Within AM05, TaTiMo10 (P-1) is found to have a DOS within ~0.4 eV of EF of 0.551 states/eV per atom.

IrRhPt10 (I4/mmm) (biaxially strained by -1.5% in the (001) plane) was studied in PBEsol (remark: without LO-TO splitting), where its maximum zone-center phonon frequency (no LO-TO splitting) equals 214 cm-1.

Within HISS, RaAuSF (P4/nmm) (on the lattice of RaAgSF) is found to have a calculated bandgap energy of 1.59 eV.

RuGe (P6/mmm) (on the lattice of FeGe) was studied in HISS, where its min. optical phonon freq. at Γ (imag. as negative) equals -28.07 cm-1.